Compound & Symmetry & Case & Method & Result \\
\hline
rutile niobium dioxide & - & - & r2SCAN & mean density of states in a window of roughly ±0.2 eV centred on E$_F$ 0.469 states/eV per atom \\
ordered Hf$_{0.5}$Zr$_{0.5}$Zn & P4/mmm, no. 123 & - & HSE06 & mean density of states in a window of roughly ±0.2 eV centred on E$_F$ 0.202 states/eV per atom; average v$_F$ 3.985 10⁵ m/s; shear modulus (VRH average) 58.67 GPa; aggregate Young's modulus Y (VRH) 150.4 GPa; Poisson's ratio (Voigt–Reuss–Hill average) 0.281; polycrystalline longitudinal sound velocity 4.600 km/s \\
NbWAlCu & Pmm2 & on the lattice of NbWIrCu & PBEsol & mean density of states in a window of roughly ±0.2 eV centred on E$_F$ 0.695 states/eV per atom; average v$_F$ 3.015 10⁵ m/s; intraband plasma frequency ω$_p$ (isotropic average) 4.221 eV; direction-averaged ρλ 11.39 10⁻¹⁶ Ω m² \\
HfAg$_5$ & P4/mmm, no. 123 & - & r2SCAN+SOC & mean density of states in a window of roughly ±0.2 eV centred on E$_F$ 0.523 states/eV per atom \\
Pd$_2$Cu$_2$InSn & I4mm, no. 107 & biaxial ε$_∥$ = +0.8%, (110) plane & vdW-DF-cx & mean density of states in a window of roughly ±0.2 eV centred on E$_F$ 0.395 states/eV per atom \\
Ti$_2$InS & R3m, no. 160 & - & r2SCAN+SOC & mean density of states in a window of roughly ±0.2 eV centred on E$_F$ 0.797 states/eV per atom; average v$_F$ 2.602 10⁵ m/s \\
Zr$_3$In$_2$Zn & P4/mmm, no. 123 & - & LDA & mean density of states in a window of roughly ±0.2 eV centred on E$_F$ 0.685 states/eV per atom \\
MoNAs & Cmc2$_1$, no. 36 & - & r2SCAN+rVV10 & mean density of states in a window of roughly ±0.2 eV centred on E$_F$ 0.240 states/eV per atom \\